Simulation summary

Crystal	Symmetry	Functional	Remark	Formation energy [eV/atom]	measured
Li2PtOsO6	R-3	revTPSS	doubtful: it includes the strain energy of another functional's geometry	-1.09	-
Mg3SSe2	Imm2	DFT (PBEsol)	-	-1.28	-
ZrSiO4	Cmmm	DFT (LDA)	doubtful: it includes the strain energy of another functional's geometry	-3.24	ZrSiO4 (tetragonal, I41/amd): formation enthalpy -1990 kJ/mol
Pb2SnTiO6	P4/mmm	LAK	doubtful: it includes the strain energy of another functional's geometry	-2.19	-